DFT results

formula & case & theory & remark & d(C–H) [Å] & smallest bond length d(C–C) [Å] & longest C-C bond distance [Å] & d(C–Hf) [Å] & height z (z = 0 at the top heavy atom of the adsorbate-free surface) [Å] \\
\hline
α-cristobalite SiO₂(101) slab with single (Q3) silanols at a coverage of 4.9 nm⁻² & C atom (in C8H12HfNO2; bonded to H, 2 C and Hf; one of 5 alike) of the adsorbed product of the step O-Hf(C5H5)(NMe2)2* + HCOOH → O-Hf(C5H5)(NMe2)(O2CH)* + HNMe2 (earlier: HfCp(NMe2)3 binds at O-H and loses NMe2 as HNMe2), coverage 0.61 × 10¹⁴ cm⁻² & r²SCAN+rVV10 & the product may have lower forms & 1.08 & 1.41 & 1.42 & 2.49 & 3.5 \\